- low-density non-crystalline InGaZnO4 (mass density 5.24 g/cm³), Zn atom (bonded to 4 O; 2.97 Å from the defect) at an O vacancy holding two H (charge +2; as one H on metal and a hydroxyl; the missing O was bonded to 1 In, 1 Ga and 1 Zn; nearest metals Ga at 1.6 Å, Zn at 2.0 Å, Zn at 3.0 Å, In at 3.0 Å and In at 3.6 Å): r²SCAN (remark: such values missed their lab check; a learned potential made the glass) ⁶⁷Zn quadrupole coupling constant (C_Q) 28.9 MHz, EFG asymmetry parameter η 0.68